Simulation summary

Within DFT (r2SCAN), Pd8Mn (space group I4/mmm) is found to have a density of 11.22 g/cm³, a mean distance to the nearest neighbour of 2.741 Å, a lattice constant a of 8.299 Å, a lattice constant c of 3.896 Å and a mean distance from the Mn site to its 12 nearest neighbours of 2.745 Å.

PbHgSe2 (space group Amm2) (under 4 GPa pressure) was studied in r²SCAN+rVV10, where its volume equals 24.3 Å³ per atom.

ordered GaP0.875Sb0.125 (space group I-42m) was studied in DFT (PBEsol), where its calculated smallest direct gap equals 1.113 eV.

Ni5Co2Ag4 (space group Cm) was studied in DFT (PBEsol), where its mean distance from the Ag site to its 12 nearest neighbours equals 2.666 Å.